Relaxed structures from a DFT study of interstitial Zn at the Ga core of the 30° Shockley partial in GaP (F-43m)

They can include metastable forms and reference structures, such as a clean host or a free molecule. Learned potentials proposed many of the starting structures, and made any amorphous part.

The defect in the dipole's cell (Ga288P288Zn, charge +1, net moment 1 μB), relaxed in r2SCAN:
577
Lattice="20.6184 -18.908 0.9328 19.5518 18.908 -0.8187 0 0 15.4207" pbc="T T T"
P 12.015 9.04 -0.341
Ga 27.619 9.831 -0.275
P 16.532 5.895 -0.174
Ga 25.435 6.676 -0.196
P 18.739 9.032 -0.155
P 25.409 9.031 -0.2
Ga 14.26 9.817 -0.222
P 14.287 12.185 -0.197
P 21.066 2.741 -0.066
Ga 16.596 3.538 -0.11
Ga 23.28 3.532 -0.091
P 23.22 5.889 -0.144
Ga 18.763 6.673 -0.143
Ga 20.966 9.814 -0.15
P 20.968 12.174 -0.116
Ga 16.531 12.964 -0.124
Ga 23.189 12.959 -0.143
P 23.212 15.318 -0.071
Ga 21.176 0.384 0.045
P 16.596 15.327 -0.039
Ga 18.838 16.131 -0.016
P 12.471 -0.443 0.142
Ga 14.626 0.395 0.054
Ga 25.817 -2.757 0.237
Ga 12.493 -2.809 0.279
P 28.161 -6.684 0.391
P 30.422 -3.475 0.396
Ga 10.315 -6.059 0.452
Ga 30.403 -5.871 0.493
P 10.346 -3.745 0.458
P 8.069 -6.737 0.572
Ga 5.863 -2.79 0.689
Ga 32.704 -2.757 0.822
P 5.907 -0.413 0.825
Ga 3.76 0.424 0.93
P 39.648 -0.408 1.064
Ga 37.452 0.403 1.126
P 32.855 -0.376 1.201
P 4.059 2.772 1.157
Ga 6.33 3.54 1.221
P 6.384 5.902 1.321
Ga 33.169 3.613 1.446
P 33.202 5.958 1.477
Ga 8.639 6.657 1.502
P 9.214 -0.603 1.617
P 10.985 2.695 1.626
P 30.957 2.886 1.609
Ga 28.755 6.731 1.61
P 28.742 9.075 1.631
Ga 10.896 9.847 1.564
Ga 13.213 3.528 1.734
P 13.161 5.889 1.66
P 26.557 5.903 1.722
Ga 15.4 6.674 1.74
P 15.385 9.037 1.718
Ga 24.298 9.812 1.737
P 17.722 2.746 1.841
P 24.401 2.746 1.839
Ga 26.605 3.543 1.778
P 19.882 5.888 1.793
Ga 22.104 6.672 1.784
P 22.078 9.029 1.774
Ga 17.622 9.817 1.77
P 17.638 12.18 1.805
P 24.294 12.169 1.766
Ga 19.869 12.967 1.822
P 28.899 -0.399 1.874
Ga 24.522 0.39 1.944
Ga 19.944 3.53 1.85
P 19.92 15.329 1.904
Ga 22.147 16.129 1.885
P 15.649 -0.401 2.034
P 22.316 -0.406 1.975
Ga 11.305 0.372 1.996
Ga 17.859 0.391 1.992
P 18.014 -16.138 2.123
Ga 20.24 -15.341 2.091
P 20.231 -3.546 2.109
Ga 15.777 -2.759 2.134
Ga 22.452 -2.763 2.113
P 20.298 -12.982 2.166
Ga 15.867 -12.177 2.222
Ga 22.53 -12.198 2.177
P 15.868 -9.823 2.246
P 22.55 -9.836 2.204
Ga 24.785 -9.056 2.248
Ga 18.089 -9.043 2.204
P 18.066 -6.686 2.188
P 24.777 -6.693 2.222
Ga 20.289 -5.904 2.174
P 13.572 -3.562 2.223
P 26.973 -3.541 2.201
Ga 13.612 -5.921 2.264
Ga 27.013 -5.906 2.292
Ga 9.19 -2.891 2.309
Ga 29.205 -2.726 2.25
Ga 30.931 0.653 2.333
P 29.279 -9.87 2.395
Ga 11.417 -9.073 2.372
P 11.404 -6.725 2.4
P 31.537 -6.68 2.452
Ga 6.956 -5.96 2.512
P 6.974 -3.609 2.563
Ga 7.215 0.39 2.632
Ga 33.789 -5.923 2.655
P 33.848 -3.555 2.743
Ga 36.112 -2.781 2.83
P 2.735 -0.409 2.863
Ga 0.541 0.404 2.921
P 36.333 -0.418 3.025
P 7.499 2.708 3.136
Ga 34.162 0.413 3.17
P 34.255 2.784 3.338
Ga 32.097 6.727 3.426
Ga 9.779 3.442 3.48
Ga 29.88 3.703 3.547
P 9.774 5.832 3.461
P 29.858 6.022 3.538
P 12.016 9.037 3.517
Ga 12.013 6.657 3.564
Ga 14.258 9.822 3.635
Ga 27.63 9.836 3.576
P 14.349 2.74 3.704
P 27.726 2.758 3.694
Ga 16.586 3.528 3.749
P 16.527 5.888 3.683
P 23.227 5.891 3.708
Ga 18.759 6.671 3.713
Ga 25.442 6.684 3.655
P 18.74 9.031 3.699
P 25.415 9.04 3.653
Ga 20.968 9.817 3.705
P 14.28 12.191 3.662
P 20.98 12.18 3.738
Ga 16.523 12.968 3.735
Ga 23.204 12.969 3.711
Ga 27.798 0.377 3.826
P 21.072 2.743 3.786
Ga 23.283 3.533 3.761
P 16.58 15.331 3.825
P 23.257 15.334 3.782
Ga 18.819 16.129 3.844
P 19 -0.403 3.912
P 25.606 -0.408 3.902
Ga 14.473 0.39 3.932
Ga 21.204 0.387 3.893
P 21.335 -16.137 4.013
Ga 23.574 -15.34 4.024
Ga 19.112 -2.76 4.028
P 12.23 -0.419 4.04
Ga 16.918 -15.334 4.069
P 16.966 -12.974 4.135
P 23.642 -12.981 4.108
Ga 19.189 -12.19 4.102
P 19.2 -9.83 4.129
Ga 21.428 -9.048 4.128
P 21.41 -6.688 4.11
Ga 16.953 -5.906 4.118
Ga 23.641 -5.911 4.135
P 23.586 -3.551 4.062
P 16.9 -3.549 4.058
Ga 12.44 -2.772 4.138
Ga 25.814 -2.76 4.095
Ga 25.884 -12.202 4.171
P 25.915 -9.835 4.189
Ga 14.759 -9.048 4.185
P 14.738 -6.696 4.176
P 28.171 -6.672 4.245
P 30.442 -3.452 4.244
P 12.546 -9.841 4.268
Ga 28.159 -9.052 4.295
Ga 10.26 -5.901 4.316
Ga 30.413 -5.846 4.339
P 10.221 -3.511 4.328
P 8.06 -6.719 4.426
Ga 5.936 -2.79 4.538
P 6.187 -0.423 4.635
Ga 32.73 -2.742 4.67
Ga 3.942 0.396 4.753
Ga 31.006 0.629 4.809
P 39.581 -0.409 4.932
Ga 37.385 0.402 5.001
P 4.09 2.759 5.003
P 33.056 -0.415 5.08
Ga 6.348 3.53 5.061
P 6.395 5.897 5.165
Ga 33.187 3.627 5.288
P 33.208 5.969 5.337
P 30.988 2.887 5.43
Ga 8.644 6.658 5.35
Ga 10.894 9.855 5.416
P 10.943 2.671 5.506
P 13.15 5.872 5.521
Ga 28.749 6.744 5.487
P 28.74 9.085 5.493
Ga 13.193 3.503 5.599
Ga 26.599 3.548 5.609
P 19.884 5.887 5.646
P 26.553 5.908 5.576
Ga 15.392 6.665 5.595
Ga 22.106 6.67 5.635
P 15.382 9.031 5.572
P 22.077 9.027 5.628
Ga 17.62 9.814 5.624
Ga 24.296 9.809 5.591
P 24.288 12.164 5.626
P 29.052 -0.351 5.732
P 17.727 2.746 5.693
P 24.396 2.747 5.694
Ga 19.948 3.53 5.703
P 17.639 12.177 5.656
Ga 19.871 12.967 5.673
P 19.926 15.329 5.749
Ga 22.153 16.135 5.725
P 15.67 -0.406 5.831
P 22.3 -0.407 5.844
Ga 17.874 0.391 5.813
Ga 24.499 0.39 5.815
Ga 20.229 -15.34 5.949
P 18.001 -16.139 5.982
P 20.293 -12.98 6.022
Ga 22.525 -12.19 6.033
P 18.065 -6.684 6.049
Ga 20.289 -5.904 6.032
P 13.575 -3.567 6.045
P 20.229 -3.546 5.97
Ga 15.779 -2.763 5.973
Ga 22.45 -2.763 5.97
Ga 11.175 0.363 6.045
Ga 15.873 -12.172 6.079
P 15.87 -9.819 6.106
P 22.55 -9.829 6.059
Ga 18.091 -9.041 6.063
Ga 24.788 -9.049 6.105
P 24.784 -6.684 6.077
Ga 13.616 -5.924 6.104
Ga 27.023 -5.892 6.145
P 26.993 -3.523 6.053
Ga 29.23 -2.691 6.093
P 29.281 -9.868 6.247
Ga 11.418 -9.075 6.195
P 11.407 -6.728 6.191
P 31.531 -6.67 6.304
Ga 6.95 -5.971 6.379
Ga 9.158 -2.888 6.377
Ga 33.782 -5.916 6.518
P 6.95 -3.625 6.457
P 33.829 -3.549 6.612
Ga 36.092 -2.769 6.694
P 2.764 -0.402 6.653
Ga 0.56 0.404 6.727
Ga 7.084 0.408 6.686
P 36.275 -0.405 6.924
Ga 34.076 0.427 7.048
P 7.462 2.737 7.013
P 9.156 -0.597 7.064
P 34.24 2.789 7.194
Ga 9.756 3.462 7.349
P 9.766 5.845 7.319
Ga 32.089 6.738 7.281
Ga 29.88 3.615 7.378
P 29.87 5.966 7.384
Ga 12.009 6.662 7.419
P 12.015 9.041 7.369
Ga 27.618 9.833 7.434
P 27.705 2.779 7.54
P 16.533 5.894 7.536
Ga 25.434 6.678 7.51
P 25.409 9.033 7.508
Ga 14.26 9.819 7.488
P 14.286 12.187 7.513
Ga 27.859 0.428 7.615
P 14.372 2.74 7.557
P 21.067 2.742 7.644
Ga 16.597 3.538 7.6
Ga 23.281 3.532 7.617
P 23.22 5.889 7.565
Ga 18.764 6.673 7.567
P 18.739 9.032 7.554
Ga 20.966 9.814 7.56
P 20.969 12.174 7.594
Ga 16.529 12.967 7.586
Ga 23.189 12.958 7.567
P 23.213 15.318 7.639
P 25.658 -0.396 7.731
P 16.593 15.33 7.669
Ga 18.836 16.132 7.694
P 18.965 -0.4 7.774
Ga 14.626 0.395 7.764
Ga 21.178 0.385 7.755
P 21.341 -16.139 7.859
Ga 16.91 -15.339 7.929
Ga 23.582 -15.344 7.868
P 16.884 -3.543 7.915
P 23.595 -3.545 7.914
Ga 19.1 -2.757 7.883
Ga 25.823 -2.75 7.94
P 12.471 -0.443 7.852
P 16.964 -12.978 7.992
P 23.644 -12.983 7.954
Ga 19.187 -12.192 7.959
Ga 25.889 -12.212 8.02
P 19.203 -9.831 7.985
P 25.916 -9.842 8.042
Ga 14.749 -9.044 8.042
Ga 21.43 -9.047 7.984
P 14.723 -6.688 8.034
P 21.416 -6.687 7.965
Ga 16.942 -5.902 7.974
Ga 23.646 -5.906 7.988
Ga 12.493 -2.809 7.989
P 12.526 -9.818 8.125
Ga 28.159 -9.056 8.149
P 28.167 -6.675 8.101
P 30.424 -3.455 8.103
Ga 10.315 -6.058 8.162
Ga 30.406 -5.846 8.195
P 10.346 -3.744 8.168
P 8.069 -6.736 8.281
Ga 5.864 -2.791 8.4
Ga 32.692 -2.718 8.532
P 5.908 -0.413 8.534
Ga 3.761 0.424 8.64
P 39.641 -0.407 8.773
Ga 37.439 0.398 8.832
P 32.881 -0.367 8.933
P 4.06 2.772 8.867
Ga 6.33 3.541 8.931
P 6.385 5.903 9.031
Ga 33.172 3.613 9.15
P 33.202 5.958 9.188
Ga 8.639 6.658 9.212
P 9.214 -0.603 9.328
P 10.985 2.695 9.336
P 30.952 2.909 9.309
Ga 28.753 6.741 9.319
P 28.742 9.083 9.342
Ga 10.894 9.851 9.272
Ga 13.213 3.528 9.444
P 13.162 5.889 9.37
P 26.555 5.913 9.43
Ga 15.4 6.674 9.449
P 15.386 9.036 9.427
Ga 24.298 9.813 9.446
P 24.402 2.748 9.549
Ga 26.602 3.556 9.476
P 19.883 5.888 9.503
Ga 22.105 6.672 9.493
P 22.078 9.03 9.484
Ga 17.622 9.817 9.48
P 17.638 12.179 9.514
P 24.294 12.169 9.476
Ga 19.869 12.967 9.532
P 28.885 -0.396 9.585
Ga 24.529 0.391 9.647
P 17.722 2.746 9.551
Ga 19.945 3.53 9.56
P 19.92 15.329 9.613
Ga 22.147 16.129 9.595
P 15.649 -0.401 9.745
P 22.321 -0.404 9.685
Ga 11.305 0.372 9.706
Ga 17.859 0.391 9.702
P 18.012 -16.142 9.833
Ga 20.237 -15.343 9.801
P 20.231 -3.544 9.818
Ga 15.777 -2.758 9.845
Ga 22.453 -2.761 9.82
Ga 30.938 0.637 9.828
P 20.297 -12.983 9.876
Ga 15.867 -12.177 9.932
Ga 22.529 -12.198 9.887
P 22.55 -9.836 9.914
Ga 18.09 -9.042 9.914
P 18.067 -6.685 9.899
P 24.777 -6.692 9.932
Ga 20.29 -5.903 9.883
P 13.572 -3.561 9.934
P 26.971 -3.539 9.91
P 15.868 -9.823 9.956
Ga 24.785 -9.056 9.958
Ga 13.612 -5.919 9.975
Ga 27.013 -5.904 10.001
Ga 9.19 -2.891 10.02
Ga 29.201 -2.721 9.952
P 29.279 -9.869 10.104
Ga 11.418 -9.07 10.084
P 11.404 -6.722 10.111
P 31.533 -6.673 10.156
Ga 6.956 -5.96 10.223
P 6.974 -3.609 10.274
Ga 7.215 0.389 10.342
Ga 33.785 -5.92 10.363
P 33.839 -3.552 10.444
Ga 36.106 -2.782 10.538
P 2.735 -0.41 10.572
Ga 0.541 0.404 10.627
P 36.33 -0.42 10.744
Ga 34.141 0.371 10.837
P 7.499 2.708 10.846
P 34.248 2.757 11.038
Ga 32.1 6.728 11.135
Ga 9.779 3.442 11.19
P 9.774 5.832 11.171
P 29.858 6.032 11.247
P 12.015 9.038 11.224
Ga 29.882 3.716 11.251
Ga 12.013 6.658 11.273
Ga 14.258 9.82 11.343
Ga 27.63 9.837 11.289
P 14.349 2.74 11.414
P 27.721 2.787 11.401
P 16.527 5.888 11.393
P 23.226 5.892 11.419
Ga 18.759 6.671 11.423
Ga 25.441 6.687 11.366
P 18.74 9.031 11.409
P 25.415 9.042 11.364
Ga 20.968 9.817 11.415
P 14.28 12.188 11.369
P 20.98 12.18 11.448
Ga 16.523 12.964 11.444
Ga 23.204 12.969 11.421
Ga 27.783 0.424 11.493
P 21.071 2.744 11.496
Ga 16.586 3.528 11.46
Ga 23.282 3.534 11.47
P 16.579 15.326 11.531
P 23.257 15.334 11.492
P 19.001 -0.403 11.621
P 25.609 -0.404 11.617
Ga 14.473 0.39 11.643
Ga 21.204 0.388 11.601
Ga 18.819 16.128 11.553
P 21.334 -16.138 11.722
Ga 23.574 -15.341 11.734
Ga 19.113 -2.76 11.737
Ga 16.909 -15.344 11.776
P 16.962 -12.982 11.844
P 23.641 -12.981 11.818
Ga 19.186 -12.193 11.811
P 19.199 -9.832 11.839
Ga 21.427 -9.049 11.838
P 21.41 -6.689 11.82
Ga 16.953 -5.906 11.828
Ga 23.641 -5.91 11.844
P 16.9 -3.549 11.768
P 23.584 -3.549 11.771
Ga 12.44 -2.772 11.849
Ga 25.81 -2.759 11.799
P 12.23 -0.419 11.751
Ga 25.884 -12.203 11.881
P 25.915 -9.836 11.899
Ga 14.76 -9.048 11.895
P 14.738 -6.695 11.887
P 12.547 -9.84 11.979
Ga 28.159 -9.054 12.005
P 28.17 -6.673 11.955
Ga 10.26 -5.9 12.027
Ga 30.412 -5.851 12.048
P 10.221 -3.51 12.039
P 30.438 -3.456 11.952
P 8.06 -6.718 12.138
Ga 5.936 -2.79 12.249
P 6.187 -0.423 12.345
Ga 31.008 0.681 12.299
Ga 32.725 -2.753 12.378
Ga 3.942 0.396 12.462
P 39.587 -0.411 12.641
Ga 37.395 0.403 12.704
P 4.09 2.758 12.713
P 33.026 -0.416 12.81
Ga 6.348 3.529 12.772
P 6.394 5.896 12.875
Ga 33.189 3.614 12.987
P 33.209 5.959 13.044
P 30.984 2.881 13.131
Ga 8.644 6.656 13.06
Ga 10.894 9.851 13.125
P 10.942 2.671 13.217
P 13.15 5.872 13.23
Ga 28.751 6.74 13.201
P 28.741 9.082 13.206
Ga 13.193 3.504 13.309
Ga 26.593 3.554 13.323
P 26.552 5.911 13.288
Ga 15.392 6.665 13.305
Ga 22.106 6.67 13.346
P 15.382 9.03 13.281
P 22.077 9.027 13.339
Ga 17.62 9.812 13.334
Ga 24.296 9.808 13.303
P 24.288 12.163 13.338
P 17.727 2.746 13.403
P 24.393 2.749 13.405
Ga 19.948 3.53 13.413
P 19.884 5.888 13.357
P 17.639 12.175 13.366
Ga 19.871 12.966 13.383
Ga 22.153 16.135 13.435
P 15.67 -0.406 13.541
P 29.07 -0.358 13.46
Ga 17.874 0.391 13.523
Ga 24.493 0.392 13.524
P 19.926 15.329 13.458
P 22.296 -0.408 13.553
P 18 -16.139 13.691
Ga 20.228 -15.34 13.659
P 20.292 -12.98 13.732
Ga 22.524 -12.191 13.743
Ga 20.288 -5.905 13.742
P 20.228 -3.546 13.68
Ga 15.779 -2.763 13.684
Ga 22.449 -2.764 13.68
Ga 15.872 -12.176 13.787
P 15.869 -9.822 13.816
P 22.549 -9.83 13.769
Ga 24.786 -9.052 13.815
Ga 18.09 -9.042 13.773
P 18.065 -6.685 13.759
P 24.78 -6.687 13.787
Ga 13.616 -5.924 13.814
P 13.575 -3.567 13.755
P 26.975 -3.531 13.762
Ga 29.214 -2.737 13.801
Ga 11.175 0.363 13.756
Ga 11.418 -9.076 13.905
P 11.407 -6.729 13.902
Ga 27.019 -5.902 13.855
P 29.28 -9.87 13.957
P 31.53 -6.675 14.015
Ga 6.95 -5.971 14.09
Ga 9.157 -2.888 14.088
Ga 33.784 -5.926 14.226
P 6.949 -3.625 14.168
P 33.835 -3.558 14.315
Ga 36.1 -2.78 14.404
P 2.765 -0.402 14.363
Ga 0.563 0.404 14.436
Ga 7.083 0.408 14.396
P 36.305 -0.416 14.633
P 7.461 2.736 14.724
P 9.156 -0.597 14.774
Ga 34.13 0.434 14.751
Zn 31.082 -0.465 14.905
P 34.242 2.793 14.907
P 9.765 5.845 15.029
Ga 32.089 6.73 14.989
Ga 9.756 3.462 15.059
Ga 29.881 3.593 15.097
P 29.873 5.949 15.095
Ga 12.009 6.661 15.129
P 27.7 2.774 15.25
Ga 27.828 0.425 15.348
P 14.372 2.74 15.267
P 25.64 -0.404 15.442
P 18.963 -0.401 15.484
P 21.341 -16.139 15.568
Ga 16.913 -15.336 15.639
Ga 23.581 -15.345 15.577
P 16.883 -3.544 15.626
P 23.59 -3.548 15.626
Ga 19.099 -2.758 15.594
P 16.964 -12.976 15.702
P 23.643 -12.985 15.664
Ga 19.188 -12.191 15.669
Ga 25.888 -12.215 15.73
P 19.202 -9.831 15.695
Ga 21.43 -9.049 15.695
P 14.722 -6.69 15.744
P 21.414 -6.689 15.675
Ga 16.942 -5.903 15.685
Ga 23.644 -5.909 15.7
P 12.526 -9.824 15.834
P 25.913 -9.845 15.753
Ga 14.748 -9.047 15.751
Ga 28.156 -9.063 15.859
